Calculated properties

Fe1 Pd1 Si2 Y1(100) surface in No. 119 (7.9 Å thick film) was studied in HISS, where its net magnetization equals 0.5 μ_B/atom.

Bi1 Mn1 O4(110) surface in No. 141 (5.1 Å thick film) was studied in HISS, where its net magnetization equals 0.3 μ_B/atom.

Ag6NiRh2Au3 in Cmmm was studied in DFT-r2SCAN, where its net magnetization equals 0.2 μ_B/atom.

B1 Co2 Ni1(100) surface in No. 82 (8.4 Å thick film) was studied in DFT-HSE06, where its net magnetization equals 1.0 μ_B/atom.